DFT results

CF3 adsorbed on the Rh (100) facet
functional: RPBE//rev-vdW-DF2
remark: the same calculation in rev-vdW-DF2 missed its lab check
E_f [HF(g)/CH4(g)/H2(g) reference]: 2.94 eV

CH3CH2CH adsorbed on Ir(100)
functional: r2SCAN+rVV10//rev-vdW-DF2
remark: the same calculation in rev-vdW-DF2 missed its lab check
ΔEf [CH4(g)/H2(g) reference]: 1.38 eV